Compound & Space group & Theory & Result \\
\hline
orthorhombic FeZr2Si2 & #71 & r2SCAN & d_NN(Fe–Si) 2.36 Å; d_NN(Zr–Si) 2.78 Å \\
orthorhombic CuNa2CsO2 & #58 & r2SCAN & d_NN(Cu–O) 1.79 Å; d_NN(Na–O) 2.28 Å; d_NN(Cs–O) 3.21 Å \\
hexagonal Al3PdHf2 & #194 & r2SCAN & d_NN(Pd–Al) 2.60 Å; d_NN(Hf–Al) 3.04 Å \\
monoclinic Rb3PuAs2O8 & #12 & r2SCAN & d_NN(As–O) 1.66 Å; d_NN(Pu–O) 2.35 Å; d_NN(Rb–O) 2.76 Å \\